Simulation summary

| Compound | Symmetry | System | Theory | Remark | Density of electronic states g(E) within roughly 0.2 eV on either side of the Fermi level [states/eV per atom] |
|---|---|---|---|---|---|
| Ga$_{3}$LaPt | #107 | (1 0 0) slab, t$_{film}$ = 4.3 Å | DFT-PBEsol | - | 0.947 |
| AgAu | #164 | (10$\bar{1}$1) slab, t$_{film}$ = 9.6 Å | PBEsol+D3(BJ) | - | 0.287 |
| NbRh | Pmma | (100) surface, 13.6 Å film | DFT-PBEsol | - | 0.725 |
| Ca4Ag2ZnGa | R-3m | (11-20) surface, 10.3 Å film | DFT-HSE06 | - | 0.538 |
| CuNi$_{2}$Ru | #123 | (1 1 0) slab, t$_{film}$ = 7.3 Å | DFT (LDA) | doubtful | 1.361 |
| GaTi$_{3}$Zn$_{2}$ | #123 | (1 1 0) slab, t$_{film}$ = 5.9 Å | r2SCAN+D3(BJ)+SOC | - | 1.069 |
| GaPdY$_{2}$ | #123 | (1 1 0) slab, t$_{film}$ = 9.9 Å | N12 | doubtful | 0.678 |
| CaCu$_{2}$Ge | #194 | (10$\bar{1}$0) slab, t$_{film}$ = 10.7 Å | DFT-HSE06 | doubtful | 0.346 |